gaseous GaMe3(py), name: trimethyl(pyridine)gallium / binary-encounter-Bethe (BEB) theory on Hartree-Fock orbitals with an ωB97M-V threshold (remark: not checked against measurements) / electron energy at the peak of the ionization cross section: 75 eV
clean Rh(111), ordered monolayer of the phosphonic acid C10H6F17O3P (R-PO(OH)2 → RPO3* + H2, R = 1H,1H,2H,2H-perfluorodecyl), packing density 2.3 molecules/nm², 1 per supercell / rev-vdW-DF2 (remark: this kind of calculation missed its lab check) / monolayer thickness (from the uncoated surface's top atom to the molecules', not counting H): 11.7 Å
GaN (space group P6$_{3}$mc), Cu substituting for Ga at a c-type threading screw dislocation (TSD), b = [0001], line direction [0001], lowest-energy core found, one defect every 10.4 Å along the line / HSE06 on r2SCAN geometries (remark: not checked against measurements) / most stable charge state (at the core, Fermi level at mid-gap): 1 e / most stable charge state (in the bulk, Fermi level at mid-gap): -1 e / transition level above the bulk valence band (+1/0, at the core): 1.81 eV / transition level above the bulk valence band (0/-2, at the core): 2.75 eV / transition level above the bulk valence band (+1/0, in the bulk): 0.30 eV / transition level above the bulk valence band (0/-1, in the bulk): 0.99 eV
silicon dangling bond with back bonds to two oxygen atoms and one silicon atom near the interface of SiO$_{2}$ with Si$_{0.75}$Ge$_{0.25}$(110) strained to match the silicon lattice, 1.4 Å into the amorphous SiO2 from interface 1, total charge 0, reaction: Si-H + HCl → Si-Cl + H2 / r²SCAN (remark: one path at one site in one model; not checked against measurements) / forward barrier: 1.27 eV
a-GaZnO (Ga:Zn = 1:1), O atom (bonded to 1 Ga and 2 Zn; 3.58 Å from the defect) at an O vacancy (charge 0; the missing O was bonded to 2 Ga and 1 Zn; nearest metals Ga at 1.7 Å, Zn at 1.9 Å, Ga at 2.9 Å, Ga at 3.0 Å and Ga at 3.6 Å) / HSE06 on r2SCAN geometries (remark: such values missed their lab check; a learned potential made the glass; includes a lasting rearrangement of the glass) / quadrupole coupling C_Q of ¹⁷O: 5.34 MHz
ordered Hf$_{0.5}$Zr$_{0.5}$O$_{2}$ (space group P2$_{1}$), beryllium-on-zirconium substitution, atomically ordered alloy / DD-RSH-CAM (remark: a further charge may be stable) / highest stable charge: 3 e / lowest stable charge: -2 e
WCl$_{5}$ + PH$_{3}$ → W(PH$_{2}$)Cl$_{4}$ + HCl (gas-phase protonolysis) / PW6B95-D3(BJ)//ωB97X-D3(BJ) (remark: the same calculation in ωB97M-V missed its lab check on activation energies; strong spin-orbit coupling is left out) / activation enthalpy at 298 K (from separated reactants, doublet path): 64.4 kJ/mol
low-cristobalite SiO$_{2}$(101) (single-silanol coverage: 4.9 nm⁻²), band of the bend of OH bonded to Si (mixed with the Si-O stretch of OH bonded to Si; 2 modes per cell) at the reacting site after the step O-HfI3* + H2O → O-HfI2(OH)* + HI (earlier: HfI4 binds at O-H and loses I as HI), A$_{cell}$ = 1.6 nm² / r2SCAN+rVV10 (remark: not checked against measurements; the product may have lower forms) / infrared intensity (per cell, field normal to the surface): 140 km/mol
a-In–Ga–Zn–O with cation ratio In:Ga:Zn = 1:4:1, O atom (bonded to 1 Ga and 3 Zn; to 1 Ga and 2 Zn without the defect; 3.11 Å from the defect) at an O vacancy (charge +2; the missing O was bonded to 1 In, 1 Ga and 1 Zn; nearest metals Ga at 2.0 Å, Zn at 2.3 Å, In at 2.8 Å, Ga at 3.1 Å and Zn at 3.1 Å) / LAK on r2SCAN geometries (remark: such values missed their lab check; a learned potential made the glass; includes a lasting rearrangement of the glass) / quadrupole coupling C_Q of ¹⁷O: -2.42 MHz
the gas-phase ligand exchange InF3 + SiCl4 → InClF2 + SiCl3F / transition-state theory with Eckart tunneling on PW6B95-D3(BJ)//ωB97X-D3(BJ) (remark: not checked against measurements; part of the path wasn't followed, so the barrier may be higher; overstated, as the saddle lies below the reactants) / log10 of the rate constant in cm³ molecule⁻¹ s⁻¹ (100 °C, high-pressure limit): -11.1 / log10 of the rate constant in cm³ molecule⁻¹ s⁻¹ (200 °C, high-pressure limit): -11.8 / log10 of the rate constant in cm³ molecule⁻¹ s⁻¹ (300 °C, high-pressure limit): -12.2 / log10 of the rate constant in cm³ molecule⁻¹ s⁻¹ (400 °C, high-pressure limit): -12.5
AlSb (space group F-43m), lattice Sb atom given an initial recoil energy, 24.8 eV transferred to an atom coordinated to 4 Al, single event, 144 atoms per cell, 0 K, initial momentum along [-0.08 -1 -0.75], 33° off the direction to a bonded atom, Sb lying 4.3 Å downrange at a lateral offset of 0.7 Å / r2SCAN molecular dynamics / kinetic energy of the struck atom (at 8.43 fs): 23.40 eV / kinetic energy of the struck atom (at 10.27 fs): 22.70 eV / kinetic energy of the struck atom (at 16.02 fs): 19.87 eV / kinetic energy of the struck atom (at 24.36 fs): 16.30 eV / kinetic energy of the struck atom (at 34.54 fs): 13.78 eV / kinetic energy of the struck atom (at 50.97 fs): 6.33 eV
tetragonal P42/nmc HfO$_{2}$ with Y and Mo substituting 12.5% and 6.25% of the cations, respectively, unstressed, disorder represented by a single Hf$_{26}$Y$_{4}$Mo$_{2}$O$_{64}$ quasirandom cell / HSE06 on r2SCAN+rVV10 geometries (remark: the same calculation in r2SCAN+rVV10 missed its lab check; the tetragonal cell is distorted, and is tetragonal only on average) / energy relative to the polar Pca21 phase: -10.5 meV per formula unit